DFT results

PBEsol run on UFe₈Al₄ in C2/m, neutral U antisite on the Fe site (site 2 of 2), 26-atom host supercell (remark: doubtful) finished: density of states within about 0.4 eV of the Fermi level = 0.988 states/eV per atom, spin polarisation near the Fermi level = -27.56 %, net spin moment of the cell = 17.74 μB, largest spin moment on one atom = 2.119 μB
SG4 run on Au3Cu7Ga4 in P-1 finished: density of states within about 0.4 eV of the Fermi level = 0.299 states/eV per atom
r2SCAN run on TaIr2Cu in P4/mmm finished: density of states within about 0.4 eV of the Fermi level = 0.262 states/eV per atom
vdW-DF-cx run on BaMg₆Ag₂ in P4/mmm, substitutional In on the Mg site (site 2 of 3), with 4.17% indium finished: density of states within about 0.4 eV of the Fermi level = 0.498 states/eV per atom
r2SCAN run on Ba₄BiTeO in P2₁/m, neutral vacant Bi site, 28-atom host supercell finished: density of states within about 0.4 eV of the Fermi level = 0.730 states/eV per atom
LDA run on NbFeB4 in P6/mmm, Ru substituting for Fe, 1 in 4 finished: density of states within about 0.4 eV of the Fermi level = 0.379 states/eV per atom
HISS run on Ag₂SnAsSe₄ in P1, neutral Se interstitial, 32-atom host supercell (remark: doubtful: the cells may differ in a second way, such as a distortion that only some of them made, so their differences needn't come from the stated change) finished: density of states within about 0.4 eV of the Fermi level = 0.154 states/eV per atom
r2SCAN run on V₅Al in C2/m, substitutional Mo on the vanadium site (site 1 of 3), 1 out of 20 finished: density of states within about 0.4 eV of the Fermi level = 1.010 states/eV per atom
MVS run on B20 nickel monosilicide in P2₁3, substitutional Co on the Ni site, with 25% cobalt finished: density of states within about 0.4 eV of the Fermi level = 0.278 states/eV per atom
r2SCAN run on PdTe2 in Pnma, neutral Te vacancy (site 2 of 2), 24-atom cell finished: density of states within about 0.4 eV of the Fermi level = 0.477 states/eV per atom
r2SCAN run on Fe12CoNiPt2 in I4/mmm finished: density of states within about 0.4 eV of the Fermi level = 0.603 states/eV per atom, spin polarisation near the Fermi level = -57.94 %, largest spin moment on one atom = 3.013 μB, energy of mixing from Fe6CoPt and Fe6NiPt in the P4/mmm structure = 2.510 meV/atom
PBEsol run on half-Heusler NiMnSb, neutral Sb interstitial, 24-atom host supercell finished: density of states within about 0.4 eV of the Fermi level = 0.463 states/eV per atom, spin polarisation near the Fermi level = 6.09 %, net spin moment of the cell = 29.71 μB, largest spin moment on one atom = 3.635 μB